{"compound": "Sr2CaCr2O5", "space_group": "Immm", "method": "r2SCAN", "E_form [eV/atom]": -2.63}
{"compound": "MnGaF5", "space_group": "C2/c", "method": "r2SCAN+U+rVV10", "E_form [eV/atom]": -2.92}
{"compound": "ThOsAl2P", "space_group": "I4mm", "method": "r2SCAN", "E_form [eV/atom]": -0.82}
{"compound": "ReB", "space_group": "P-6m2", "method": "r2SCAN", "E_form [eV/atom]": -0.32}
{"compound": "Gd3B2N4", "space_group": "Immm", "method": "r2SCAN", "E_form [eV/atom]": -1.55}
{"compound": "Bi2SnTe4", "space_group": "R-3m", "method": "PBE", "E_form [eV/atom]": -0.26, "measured": "formation enthalpy -170.5 kJ/mol (298 K, EMF)"}
{"compound": "Cs2AgBSe4", "space_group": "Pc", "method": "r2SCAN+rVV10", "E_form [eV/atom]": -0.70}
{"compound": "SCl4", "space_group": "R3m", "method": "r2SCAN+D4", "E_form [eV/atom]": -0.27}
{"compound": "NaCr2H5", "space_group": "I4mm", "method": "r2SCAN", "E_form [eV/atom]": 0.26}
{"compound": "Cs6OI2", "space_group": "Fm-3m", "method": "r2SCAN", "E_form [eV/atom]": -1.07}
{"compound": "EuPtGe", "space_group": "P213", "method": "r2SCAN", "E_form [eV/atom]": -1.02}
{"compound": "CrSCl", "space_group": "I41md", "method": "r2SCAN+rVV10", "E_form [eV/atom]": -1.28}
{"compound": "Ag2PdCl6", "space_group": "Fm-3m", "method": "HSEsol", "E_form [eV/atom]": -0.37}
{"compound": "W2Ir6B", "space_group": "P-3m1", "method": "r2SCAN", "E_form [eV/atom]": -0.11}
{"compound": "CuAu-I InAlAs2", "method": "r2SCAN", "E_form [eV/atom]": -0.49}
{"compound": "Cs3SF", "space_group": "Pnma", "method": "PBE", "E_form [eV/atom]": -1.65}
{"compound": "LaPaN2Te", "space_group": "I4mm", "method": "PBE", "E_form [eV/atom]": -1.69}
{"compound": "Li2CaMgN2", "space_group": "I-42d", "method": "r2SCAN", "E_form [eV/atom]": -0.73}
{"compound": "TaV2Si", "space_group": "I-42m", "method": "r2SCAN", "E_form [eV/atom]": -0.38}
{"compound": "Hg3Se2Cl2", "space_group": "I213", "method": "HSE06+D3", "E_form [eV/atom]": -0.57}
{"compound": "BiBO3", "space_group": "P21/c", "method": "HSE06", "E_form [eV/atom]": -1.86}
{"compound": "K2Pb2S3", "space_group": "P21/m", "method": "PBEsol", "E_form [eV/atom]": -0.76}
{"compound": "Cs2KFe2S4", "space_group": "C2/m", "method": "r2SCAN", "E_form [eV/atom]": -1.12}
{"compound": "LaTh2PS4", "space_group": "P212121", "method": "r2SCAN+rVV10", "E_form [eV/atom]": -2.24}
{"compound": "K2SnF6", "space_group": "Fm-3m", "method": "PBE0", "E_form [eV/atom]": -2.81}
{"compound": "PbZrF6", "space_group": "Cmme", "method": "r2SCAN+rVV10", "E_form [eV/atom]": -3.56}
{"compound": "FrCs3Cl4", "space_group": "Pm-3m", "method": "r2SCAN+rVV10", "E_form [eV/atom]": -2.28}
{"compound": "Ti5SiSb2", "space_group": "I4/mcm", "method": "PBE", "E_form [eV/atom]": -0.64}
{"compound": "CuCoO2", "space_group": "C2/m", "method": "r2SCAN+U", "E_form [eV/atom]": -1.01}
{"compound": "TbCuZn", "space_group": "Imm2", "method": "r2SCAN", "E_form [eV/atom]": -0.35}
{"compound": "BiAl2AsO6", "space_group": "P-1", "method": "r2SCAN+rVV10", "E_form [eV/atom]": -2.34}
{"compound": "MnVO4", "space_group": "Imma", "method": "r2SCAN+U", "E_form [eV/atom]": -2.12}